Calculated properties

HfNb8N9 in I41md (far pair) was studied in r2SCAN, where its shortest Hf···Hf pair distance d_min equals 5.073 angstrom.